- the reaction cyclo[C(CC)CHCHC(CH)CHCH]* → cyclo[C(C)CHCHC(CC)CHCH]* + H* on Ru(0001): harmonic transition-state theory on rev-vdW-DF2 (remark: this method missed its lab check on barriers) log10(kf/s⁻¹) at 200 °C 9.4, log10(kf/s⁻¹) at 300 °C 10.2, log10(kf/s⁻¹) at 400 °C 10.7, log10 of the reverse rate coefficient in s⁻¹ per surface site at 300 °C, for unit coverages of the reacting species 7.5
- AlI* and CH3CH(CH2)CH3* formation from Al(CH3CH(CH2)CH3)I* on the Al3Sc(111) surface terminated by aluminum and scandium: harmonic transition-state theory on rev-vdW-DF2 (remark: this method missed its lab check on barriers) log10(kf/s⁻¹) at 200 °C -0.3, log10(kf/s⁻¹) at 300 °C 2.0, log10(kf/s⁻¹) at 400 °C 3.6, log10 of the reverse rate coefficient in s⁻¹ per surface site at 300 °C, for unit coverages of the reacting species 6.2
- the reaction CH2C(O)CHCCH* → CH2C(O)CHC* + CH* on Mo(110): harmonic transition-state theory on RPBE//rev-vdW-DF2 log10(kf/s⁻¹) at 200 °C 3.5, log10(kf/s⁻¹) at 300 °C 5.2, log10(kf/s⁻¹) at 400 °C 6.5, log10 of the reverse rate coefficient in s⁻¹ per surface site at 300 °C, for unit coverages of the reacting species 2.1
- the reaction Ir(EtCp)(cod)* + O* → Ir(cod)* + cyclo[C(CH2CH3)(O)CHCHCHCH]* on Ir(111), cod: 1,5-cyclooctadiene: harmonic transition-state theory on rev-vdW-DF2 (remark: this method missed its lab check on barriers; DFT didn't follow the whole path) log10 of the forward rate constant in s⁻¹ at 200 °C, per site at unit coverages 7.5, log10 of the forward rate constant in s⁻¹ at 300 °C, per site at unit coverages 8.3, log10 of the forward rate constant in s⁻¹ at 400 °C, per site at unit coverages 8.9, log10 of the reverse rate coefficient in s⁻¹ per surface site at 300 °C, for unit coverages of the reacting species -12.3
- MoO(NH3)Cl* → MoO(NH3)* + Cl* on the Mo/N-terminated β-Mo2N(001) surface: harmonic transition-state theory on rev-vdW-DF2 (remark: this method missed its lab check on barriers) log10(kf/s⁻¹) at 200 °C 5.8, log10(kf/s⁻¹) at 300 °C 7.1, log10(kf/s⁻¹) at 400 °C 8.0, log10 of the reverse rate coefficient in s⁻¹ per surface site at 300 °C, for unit coverages of the reacting species 11.4
- AlH dissociation step on Al-terminated Al3Ti(110) (AlH(a) → Al(a) + H(a)): harmonic transition-state theory on optB88-vdW//rev-vdW-DF2 (remark: the same calculation in rev-vdW-DF2 missed its lab check on barriers) log10(kf/s⁻¹) at 200 °C 6.4, log10(kf/s⁻¹) at 300 °C 7.5, log10(kf/s⁻¹) at 400 °C 8.3, log10 of the reverse rate coefficient in s⁻¹ per surface site at 300 °C, for unit coverages of the reacting species 8.6
- reaction Ir(Me-amd)(CO)* → Ir(Me-amd)* + CO* on Al/Ir-terminated IrAl(110), Me-amd: N,N'-dimethylacetamidinate: harmonic transition-state theory on r2SCAN+rVV10//rev-vdW-DF2 (remark: the same calculation in rev-vdW-DF2 missed its lab check on barriers) log10(kf/s⁻¹) at 200 °C 1.0, log10(kf/s⁻¹) at 300 °C 3.1, log10(kf/s⁻¹) at 400 °C 4.6, log10 of the reverse rate coefficient in s⁻¹ per surface site at 300 °C, for unit coverages of the reacting species 5.5
- the reaction Rh(cyclo[CCHCHCHCH])(cod)* → Rh(cod)* + cyclo[CCHCHCHCH]* on Rh(111), cod: 1,5-cyclooctadiene: harmonic transition-state theory on optB88-vdW//rev-vdW-DF2 (remark: the same calculation in rev-vdW-DF2 missed its lab check on barriers) log10(kf/s⁻¹) at 200 °C 6.2, log10(kf/s⁻¹) at 300 °C 7.4, log10(kf/s⁻¹) at 400 °C 8.3, log10 of the reverse rate coefficient in s⁻¹ per surface site at 300 °C, for unit coverages of the reacting species 11.4
- reaction Ni(CH3NC(CH3)NCH2)(Me-amd)* → Ni(Me-amd)* + CH3NC(CH3)NCH2* on Al/Ni-terminated NiAl(110), Me-amd: N,N'-dimethylacetamidinate: harmonic transition-state theory on optB88-vdW//rev-vdW-DF2 (remark: the same calculation in rev-vdW-DF2 missed its lab check on barriers) log10(kf/s⁻¹) at 200 °C 10.7, log10(kf/s⁻¹) at 300 °C 11.2, log10(kf/s⁻¹) at 400 °C 11.6, log10 of the reverse rate coefficient in s⁻¹ per surface site at 300 °C, for unit coverages of the reacting species 8.5
- the reaction SiH2N(CH3)2* → SiHN(CH3)2* + H* on Si-terminated tetragonal WSi2(112): harmonic transition-state theory on rev-vdW-DF2 (remark: this method missed its lab check on barriers) log10(kf/s⁻¹) at 200 °C 8.1, log10(kf/s⁻¹) at 300 °C 9.0, log10(kf/s⁻¹) at 400 °C 9.6
- the reaction cyclo[CH(SiCl3)CHCHCHCH]* → cyclo[CH(SiCl2)CHCHCHCH]* + Cl* on Si-terminated C54-TiSi2(111): harmonic transition-state theory on rev-vdW-DF2 (remark: this method missed its lab check on barriers) log10(kf/s⁻¹) at 200 °C 3.8, log10(kf/s⁻¹) at 300 °C 5.6, log10(kf/s⁻¹) at 400 °C 6.9, log10 of the reverse rate coefficient in s⁻¹ per surface site at 300 °C, for unit coverages of the reacting species 0.1, log10 γ at 300 °C, γ = reaction probability per gas-surface collision -6.9
- reaction Ni(Cp)* + H* → Ni* + CpH* on Ni/Si-terminated NiSi(111): harmonic transition-state theory on optB88-vdW//rev-vdW-DF2 (remark: the same calculation in rev-vdW-DF2 missed its lab check on barriers; the saddle is only one stage's, and another may be higher; DFT didn't follow the whole path) log10 of the forward rate constant in s⁻¹ at 200 °C, per site at unit coverages -2.8, log10 of the forward rate constant in s⁻¹ at 300 °C, per site at unit coverages 0.1, log10 of the forward rate constant in s⁻¹ at 400 °C, per site at unit coverages 2.1, log10 of the reverse rate coefficient in s⁻¹ per surface site at 300 °C, for unit coverages of the reacting species 3.9
- C2H5(a) → C2H4(a) + H(a) on CoSi2(110)-Co/Si: harmonic transition-state theory on RPBE//rev-vdW-DF2 (remark: the barrier may be too low, as DFT didn't follow the whole path) log10(kf/s⁻¹) at 200 °C 4.5, log10(kf/s⁻¹) at 300 °C 5.9, log10(kf/s⁻¹) at 400 °C 6.9, log10 of the reverse rate coefficient in s⁻¹ per surface site at 300 °C, for unit coverages of the reacting species 5.7
- the reaction cyclo[CH2CH2CH2CH2CH2]* → cyclo[CH2CH2CH2CH2CH]* + H* on Al-terminated RuAl(100): harmonic transition-state theory on r2SCAN+rVV10//rev-vdW-DF2 (remark: the same calculation in rev-vdW-DF2 missed its lab check on barriers) log10(kf/s⁻¹) at 200 °C -0.1, log10(kf/s⁻¹) at 300 °C 1.9, log10(kf/s⁻¹) at 400 °C 3.3, log10 of the reverse rate coefficient in s⁻¹ per surface site at 300 °C, for unit coverages of the reacting species 4.0, log10 γ at 300 °C, γ = reaction probability per gas-surface collision -10.4
- cleavage of hydrogen from surface-bound H2O, with OH and H both staying adsorbed, on tetragonal MoSi2(112) terminated by silicon: harmonic transition-state theory on r2SCAN+rVV10//rev-vdW-DF2 (remark: the same calculation in rev-vdW-DF2 missed its lab check on barriers) log10(kf/s⁻¹) at 200 °C 9.0, log10(kf/s⁻¹) at 300 °C 9.5, log10(kf/s⁻¹) at 400 °C 9.8, log10 of the reverse rate coefficient in s⁻¹ per surface site at 300 °C, for unit coverages of the reacting species -4.2, log10 γ at 300 °C, γ = reaction probability per gas-surface collision -1.3
- SiH2N(CH3)2(ads) → N(CH3)2(ads) + SiH2(ads) on TaSi2(10-12) with Si termination: harmonic transition-state theory on r2SCAN+rVV10//rev-vdW-DF2 (remark: the same calculation in rev-vdW-DF2 missed its lab check on barriers; the barrier may be too low, as DFT didn't follow the whole path) log10(kf/s⁻¹) at 200 °C 7.4, log10(kf/s⁻¹) at 300 °C 8.3, log10(kf/s⁻¹) at 400 °C 9.0, log10 of the reverse rate coefficient in s⁻¹ per surface site at 300 °C, for unit coverages of the reacting species 7.0
- splitting of chemisorbed CH3CH2CHC into adsorbed CH3CHCHC and a hydrogen adatom on Si-terminated Mo3Si(110): harmonic transition-state theory on rev-vdW-DF2 (remark: this method missed its lab check on barriers) log10(kf/s⁻¹) at 200 °C 3.2, log10(kf/s⁻¹) at 300 °C 4.8, log10(kf/s⁻¹) at 400 °C 6.0, log10 of the reverse rate coefficient in s⁻¹ per surface site at 300 °C, for unit coverages of the reacting species 6.6
- loss of one H from AlH2(N(CH3)3)* to form AlH(N(CH3)3)* and H* on Al-terminated Al3Ta(110): harmonic transition-state theory on rev-vdW-DF2 (remark: this method missed its lab check on barriers; the saddle is mainly another motion than the bond's breaking) log10(kf/s⁻¹) at 200 °C 6.9, log10(kf/s⁻¹) at 300 °C 8.1, log10(kf/s⁻¹) at 400 °C 9.0
- acac* + CH3CH2OH* → Hacac* + CH3CH2O* on Ni(111), Hacac: acetylacetone (enol), acac: acetylacetonate: harmonic transition-state theory on r2SCAN+rVV10//rev-vdW-DF2 (remark: the same calculation in rev-vdW-DF2 missed its lab check on barriers; a lower minimum lies just before the saddle) log10 of the forward rate constant in s⁻¹ at 200 °C, per site at unit coverages 12.9, log10 of the forward rate constant in s⁻¹ at 300 °C, per site at unit coverages 12.8, log10 of the forward rate constant in s⁻¹ at 400 °C, per site at unit coverages 12.7
- the reaction HI* → H* + I* on N-terminated ε-TaN(10-11): harmonic transition-state theory on optB88-vdW//rev-vdW-DF2 (remark: the same calculation in rev-vdW-DF2 missed its lab check on barriers) log10(kf/s⁻¹) at 200 °C 10.8, log10(kf/s⁻¹) at 300 °C 11.1, log10(kf/s⁻¹) at 400 °C 11.4, log10 of the reverse rate coefficient in s⁻¹ per surface site at 300 °C, for unit coverages of the reacting species -10.4, log10 γ at 300 °C, γ = reaction probability per gas-surface collision 0.0
- the reaction SiF2CH3* → SiFCH3* + F* on Si-terminated IrSi(011) (axes b < a < c): harmonic transition-state theory on rev-vdW-DF2 (remark: this method missed its lab check on barriers) log10(kf/s⁻¹) at 200 °C 11.8, log10(kf/s⁻¹) at 300 °C 11.9, log10(kf/s⁻¹) at 400 °C 12.0, log10 of the reverse rate coefficient in s⁻¹ per surface site at 300 °C, for unit coverages of the reacting species 6.9
- splitting of chemisorbed SiHF into adsorbed SiF and a hydrogen adatom on Si-terminated NbSi2(10-12): harmonic transition-state theory on rev-vdW-DF2 (remark: this method missed its lab check on barriers; the surface itself rearranges) log10(kf/s⁻¹) at 200 °C 12.4, log10(kf/s⁻¹) at 300 °C 12.6, log10(kf/s⁻¹) at 400 °C 12.7
- scission of surface-bound CHCHCCHC into surface-bound CHCCHC and CH on Co(0001): harmonic transition-state theory on optB88-vdW//rev-vdW-DF2 (remark: the same calculation in rev-vdW-DF2 missed its lab check on barriers) log10(kf/s⁻¹) at 200 °C 1.0, log10(kf/s⁻¹) at 300 °C 3.2, log10(kf/s⁻¹) at 400 °C 4.7, log10 of the reverse rate coefficient in s⁻¹ per surface site at 300 °C, for unit coverages of the reacting species 3.7